DFT results

intermetallic CaSn2Bi2 (space group R-3m, #166); r2SCAN+rVV10; nearest neighbours (Sn–Bi) 3.03 Å; nearest neighbours (Ca–Bi) 3.26 Å
intermetallic Mn9Au31 (space group P4/m, #83); r2SCAN; nearest neighbours (Mn–Au) 2.83 Å; nearest neighbours (Au–Au) 2.86 Å
LaPt2GaGe (lanthanum platinum gallium germanide) (space group P4/nmm, #129); r2SCAN; nearest neighbours (Pt–Ge) 2.47 Å; nearest neighbours (Pt–Ga) 2.56 Å; nearest neighbours (La–Pt) 3.30 Å
Rb2TcBr5F (space group I4mm, #107); r2SCAN+rVV10; nearest neighbours (Tc–F) 1.94 Å; nearest neighbours (Tc–Br) 2.50 Å; nearest neighbours (Rb–Br) 3.61 Å
Rb2Na2TeSe (space group P4mm, #99); r2SCAN+rVV10; nearest neighbours (Na–Se) 2.96 Å; nearest neighbours (Na–Te) 3.09 Å; nearest neighbours (Rb–Se) 3.50 Å; nearest neighbours (Rb–Te) 3.62 Å
intermetallic Au7Al5 (space group C2/m, #12); r2SCAN; nearest neighbours (Au–Al) 2.55 Å
intermetallic Hf3Pd12Al (space group P4/mmm, #123); r2SCAN; nearest neighbours (Pd–Al) 2.75 Å; nearest neighbours (Pd–Pd) 2.75 Å; nearest neighbours (Hf–Pd) 2.76 Å
C2H2CuN3 (space group P-1); r2SCAN+rVV10; nearest neighbours (C–H) 1.08 Å; nearest neighbours (C–N) 1.32 Å; nearest neighbours (Cu–N) 1.92 Å